Computed values

We ran PBEsol on r2SCAN+rVV10 geometries on an M-phase (P21/c) HfO<sub>2</sub> (-111) film with 6 layers of metal ions and vacuum on both sides (with 2 H2O taken up on each face, doped with 1 Ti for Hf per 44 Å² cell, dopants in the second cation layer) (remark: not checked against measurements) and found that its solution energy relative to rutile TiO<sub>2</sub> and monoclinic HfO<sub>2</sub> is 0.275 eV per Ti.